Simulation summary

- hafnium oxide (HfO2) (Pca2_1), Sr_Hf–v_O complex, charge +1, spin 1/2, on the O site with 3 Hf at a mean 2.10 Å, about C1 symmetry, nucleus: O with 3 Hf at 2.10 to 2.19 Å and 1 O at 2.19 Å, 2.19 Å from the atom with the most spin: HSE (remark: this charge is never the stable one; the electron may be partly the host's own) principal component of A(¹⁷O) with the smallest absolute value 10.2 MHz, ¹⁷O principal hyperfine coupling constant (middle by magnitude) 10.7 MHz, ¹⁷O HFC principal value A_ii (greatest in magnitude) -207 MHz, core correction A_1c to the ¹⁷O Fermi-contact hyperfine coupling 62.2 MHz
- monoclinic ZrO2 (P21/c), Sc on Zr's site next to Ta on Zr's site, charge +1, spin 1/2, about C1 symmetry, nucleus: O with 3 Zr at 2.06 to 2.16 Å, 2.73 Å from the atom with the most spin: HSE principal component of A(¹⁷O) with the smallest absolute value 1.33 MHz, ¹⁷O principal hyperfine coupling constant (middle by magnitude) 1.68 MHz, ¹⁷O HFC principal value A_ii (greatest in magnitude) -13.8 MHz, core correction A_1c to the ¹⁷O Fermi-contact hyperfine coupling 4.20 MHz
- periclase (magnesium oxide), B_Mg–Li_Mg complex, charge +1, spin 1/2, about Cs symmetry, nucleus: O with 6 Mg at 2.09 to 2.13 Å, 2.94 Å from the atom with the most spin, mean of 2 alike: HSE (remark: HSE06, which gave the structure, may spread the hole too far) principal component of A(¹⁷O) with the smallest absolute value 3.34 MHz, ¹⁷O principal hyperfine coupling constant (middle by magnitude) 3.37 MHz, ¹⁷O HFC principal value A_ii (greatest in magnitude) -12.3 MHz, core correction A_1c to the ¹⁷O Fermi-contact hyperfine coupling 4.18 MHz
- A-lanthanum oxide, Zn_La, charge +2, spin 3/2, about C3v symmetry, nucleus: O with 1 Zn at 2.00 Å and 3 La at 2.43 to 2.61 Å, 3.13 Å from the atom with the most spin, mean of 3 alike: HSE (remark: a lower, rearranged state exists; the ground state is unsure) principal component of A(¹⁷O) with the smallest absolute value 1.19 MHz, ¹⁷O principal hyperfine coupling constant (middle by magnitude) -1.71 MHz, ¹⁷O HFC principal value A_ii (greatest in magnitude) -6.33 MHz, core correction A_1c to the ¹⁷O Fermi-contact hyperfine coupling 2.88 MHz
- alpha-alumina (R-3c), Ga_Al–La_Al complex, charge +2, spin 1, about C1 symmetry, nucleus: O with 4 Al at 1.85 to 2.00 Å, 2.51 Å from the atom with the most spin: HSE principal component of A(¹⁷O) with the smallest absolute value 0.83 MHz, ¹⁷O principal hyperfine coupling constant (middle by magnitude) 0.88 MHz, ¹⁷O HFC principal value A_ii (greatest in magnitude) -13.4 MHz, core correction A_1c to the ¹⁷O Fermi-contact hyperfine coupling 3.85 MHz
- ordered Hf0.5Zr0.5O2 (Pc), Al_Hf–W_Hf complex, polar orthorhombic phase, Hf and Zr in alternate (001) planes, charge -1, spin 1, about C1 symmetry, nucleus: O with 1 W at 1.98 Å and 2 Zr at 2.03 to 2.12 Å, 1.98 Å from the atom with the most spin: HSE principal component of A(¹⁷O) with the smallest absolute value 1.48 MHz, ¹⁷O principal hyperfine coupling constant (middle by magnitude) -4.18 MHz, ¹⁷O HFC principal value A_ii (greatest in magnitude) 6.91 MHz, core correction A_1c to the ¹⁷O Fermi-contact hyperfine coupling 1.98 MHz
- wurtzite ZnO (P63mc), Ag on Zn's site next to Na on Zn's site, charge -1, spin 1/2, about Cs symmetry, nucleus: O with 3 Zn at 1.94 to 1.95 Å and 1 Ag at 2.26 Å, 2.26 Å from the atom with the most spin, mean of 2 alike: HSE (remark: sensitive to the k-mesh) principal component of A(¹⁷O) with the smallest absolute value -8.41 MHz, ¹⁷O principal hyperfine coupling constant (middle by magnitude) -8.56 MHz, ¹⁷O HFC principal value A_ii (greatest in magnitude) -52.1 MHz, core correction A_1c to the ¹⁷O Fermi-contact hyperfine coupling 12.2 MHz
- low quartz (silica), Sn_Si–Cu_i complex, charge 0, spin 1/2, about C1 symmetry, nucleus: O with 2 Si at 1.61 to 1.62 Å, 3.2 Å from the atom with the most spin: HSE (remark: this charge is never the stable one) principal component of A(¹⁷O) with the smallest absolute value -30.0 MHz, ¹⁷O principal hyperfine coupling constant (middle by magnitude) -30.0 MHz, ¹⁷O HFC principal value A_ii (greatest in magnitude) -40.8 MHz, core correction A_1c to the ¹⁷O Fermi-contact hyperfine coupling 2.19 MHz
- hafnon (hafnium silicate), Si_Hf–v_O complex, charge -1, spin 1/2, about C1 symmetry, nucleus: O with 2 Si at 1.66 to 1.74 Å and 1 Hf at 2.30 Å, 1.74 Å from the atom with the most spin: HSE principal component of A(¹⁷O) with the smallest absolute value -49.6 MHz, ¹⁷O principal hyperfine coupling constant (middle by magnitude) -50.1 MHz, ¹⁷O HFC principal value A_ii (greatest in magnitude) -71.1 MHz, core correction A_1c to the ¹⁷O Fermi-contact hyperfine coupling 4.63 MHz